First-principles data

PBE predicts that monoclinic N6Nb2TiZr3 in Pm, #6 (uniaxial strain ε = +1% along [100]) has an average DOS within approximately ±0.4 eV of the Fermi level of 0.387 states/eV per atom, a strain energy of 1.118 meV atom⁻¹ and an axial stress under uniaxial loading (tensile positive) of 3.371 GPa.
r2SCAN predicts that monoclinic Au9HgSn2 in C2, #5 (+3% (001) biaxial strain, out-of-plane dimension fixed) has an average DOS within approximately ±0.4 eV of the Fermi level of 0.291 states/eV per atom and a mean in-plane normal stress in the tension-positive convention of 4.575 GPa.
PBEsol gives rhombohedral CdMnTe2 in R-3m, #166 an average DOS within approximately ±0.4 eV of the Fermi level of 0.397 states/eV per atom and a largest local magnetic moment (spin contribution) of 4.145 Bohr magnetons.
PBEsol predicts that orthorhombic PtSb4 in Ccce, #68 has an average DOS within approximately ±0.4 eV of the Fermi level of 0.553 states/eV per atom.
PBE predicts that rhombohedral CdIrO6Sr3 in R-3c, #167 (remark: doubtful) has an average DOS within approximately ±0.4 eV of the Fermi level of 0.340 states/eV per atom and a spin polarization near the Fermi level of -44.78 %.
PBEsol gives monoclinic ordered PtGe0.125Si0.875 in Pm, #6 (+3% (100) biaxial strain, out-of-plane dimension fixed) an average DOS within approximately ±0.4 eV of the Fermi level of 0.285 states/eV per atom, a strain energy of 32.77 meV atom⁻¹ and a mean in-plane normal stress in the tension-positive convention of 10.74 GPa.
PBE predicts that hexagonal ordered Ta0.5Nb0.5C in P-6, #174 (fixed TaNbN2 cell) has an average DOS within approximately ±0.4 eV of the Fermi level of 0.529 states/eV per atom.
PBE gives hexagonal MoO6Re in P6/mmm, #191 (ε_biax = +3% in the (10-10) plane) (remark: doubtful) an average DOS within approximately ±0.4 eV of the Fermi level of 0.239 states/eV per atom.
PBEsol predicts that trigonal CoRh in P3m1, #156 (ordered, space group P3m1, 12% unlike pairs) (remark: doubtful) has an average DOS within approximately ±0.4 eV of the Fermi level of 1.274 states/eV per atom and an energy per atom referenced to the P63/mmc atomic arrangement of -0.880 meV atom⁻¹.
r2SCAN predicts that WMo2ReS8 in Pmm2 has an average DOS within approximately ±0.4 eV of the Fermi level of 0.226 states/eV per atom.
PBEsol predicts that tetragonal As3BiFe4Li4 in P4mm, #99 has an average DOS within approximately ±0.4 eV of the Fermi level of 0.671 states/eV per atom, a spin polarization near the Fermi level of -28.32 % and a largest local magnetic moment (spin contribution) of 0.396 Bohr magnetons.
PBE+D3(BJ) predicts that trigonal S3SnTeZr in P3m1, #156 has an average DOS within approximately ±0.4 eV of the Fermi level of 0.242 states/eV per atom.
MS2 predicts that orthorhombic Cu2HfIn2O8Sn in Imm2, #44 has an average DOS within approximately ±0.4 eV of the Fermi level of 0.208 states/eV per atom, a spin polarization near the Fermi level of -70.99 % and a largest local magnetic moment (spin contribution) of 0.209 Bohr magnetons.
PW91 gives orthorhombic NiRu3Si8 in Cmmm, #65 an average DOS within approximately ±0.4 eV of the Fermi level of 0.482 states/eV per atom.
LDA gives TiMo2TaTe8 in Pmm2 an average DOS within approximately ±0.4 eV of the Fermi level of 0.480 states/eV per atom.
PBEsol gives rhombohedral MoS7Sn3Te in R3m, #160 an average DOS within approximately ±0.4 eV of the Fermi level of 0.513 states/eV per atom.
r2SCAN predicts that rhombohedral iron monoselenide in R-3m, #166 has an average DOS within approximately ±0.4 eV of the Fermi level of 0.693 states/eV per atom and a largest local magnetic moment (spin contribution) of 3.128 Bohr magnetons.
r2SCAN gives delta-molybdenum mononitride in P63mc, #186 (ε_biax = -0.75% in the (0001) plane) an average DOS within approximately ±0.4 eV of the Fermi level of 0.368 states/eV per atom, a strain energy of 2.394 meV atom⁻¹ and a mean in-plane normal stress in the tension-positive convention of -4.780 GPa.
LDA predicts that monoclinic Se4SnV in Pc, #7 has an average DOS within approximately ±0.4 eV of the Fermi level of 0.466 states/eV per atom, a spin polarization near the Fermi level of 57.52 % and a largest local magnetic moment (spin contribution) of 1.255 Bohr magnetons.
PBE predicts that monoclinic ordered Hf0.5Zr0.5N in Cm, #8 has an average DOS within approximately ±0.4 eV of the Fermi level of 0.306 states/eV per atom and an energy per atom referenced to the C2/m atomic arrangement of -2.079 meV atom⁻¹.
r2SCAN gives orthorhombic O8Ti2VW in Cmmm, #65 (remark: not the ground state) an average DOS within approximately ±0.4 eV of the Fermi level of 0.330 states/eV per atom, a spin polarization near the Fermi level of 58.97 % and a largest local magnetic moment (spin contribution) of 1.694 Bohr magnetons.
PBEsol gives orthorhombic CoO4SrY in Cmmm, #65 (ordered, space group Amm2, 67% unlike pairs) (remark: doubtful) an average DOS within approximately ±0.4 eV of the Fermi level of 0.358 states/eV per atom, a spin polarization near the Fermi level of -16.14 % and a largest local magnetic moment (spin contribution) of 0.225 Bohr magnetons.
PBE predicts that In5GaSb6 in C2/m (remark: doubtful) has an average DOS within approximately ±0.4 eV of the Fermi level of 0.555 states/eV per atom.
PBEsol gives trigonal C6NbTa4W in P3m1, #156 an average DOS within approximately ±0.4 eV of the Fermi level of 0.354 states/eV per atom.
PBEsol predicts that rhombohedral Fe4NiO8Zn in R3m, #160 (remark: doubtful: the cells may be in different spin or electronic states, so their differences needn't come from the stated change) has an average DOS within approximately ±0.4 eV of the Fermi level of 0.636 states/eV per atom, a spin polarization near the Fermi level of -93.19 % and a largest local magnetic moment (spin contribution) of 3.363 Bohr magnetons.
PBEsol predicts that CsCl-type MnPd (ε_biax = +1% in the (001) plane) has an average DOS within approximately ±0.4 eV of the Fermi level of 0.601 states/eV per atom, a strain energy of -4.099 meV atom⁻¹ and a mean in-plane normal stress in the tension-positive convention of -2.425 GPa.
r2SCAN predicts that trigonal N8Nb4Ta3Zr in P3m1, #156 (ε_biax = +1% in the (0001) plane) has an average DOS within approximately ±0.4 eV of the Fermi level of 0.227 states/eV per atom, a strain energy of 4.783 meV atom⁻¹ and a mean in-plane normal stress in the tension-positive convention of 7.234 GPa.
r2SCAN gives tetragonal MoO12Re2W in P4mm, #99 an average DOS within approximately ±0.4 eV of the Fermi level of 0.159 states/eV per atom.
LDA gives orthorhombic Ag6Cu6SbSn3 in Pmm2, #25 (ε_biax = -1.5% in the (001) plane) (remark: doubtful) an average DOS within approximately ±0.4 eV of the Fermi level of 0.257 states/eV per atom.
PBEsol predicts that orthorhombic NbO8TiV2 in Pmmm, #47 has an average DOS within approximately ±0.4 eV of the Fermi level of 0.498 states/eV per atom, a spin polarization near the Fermi level of 75.60 % and a largest local magnetic moment (spin contribution) of 1.163 Bohr magnetons.
r2SCAN predicts that orthorhombic HfNb2O8Zr in Amm2, #38 (ε_biax = -2% in the (001) plane) (remark: doubtful: the average over energy may be far from the value at the Fermi level itself, and can even change the other way) has an average DOS within approximately ±0.4 eV of the Fermi level of 0.585 states/eV per atom.
LDA predicts that trigonal As4C2Nb3Ta3 in P-3m1, #164 has an average DOS within approximately ±0.4 eV of the Fermi level of 0.704 states/eV per atom.